DFT results

formula & system & functional & remark & change in work function on coating [eV] \\
\hline
bare Cu(111) substrate & ordered monolayer of the thiol C12H26S (R-SH → RS* + ½ H2, R = dodecyl), surface density 3.64 molecules per nm², 1 in each cell & BEEF-vdW on rev-vdW-DF2 geometries & this kind of calculation missed its lab check; without the metal adatoms that real thiolates bind; such changes were mostly too negative & -0.87 \\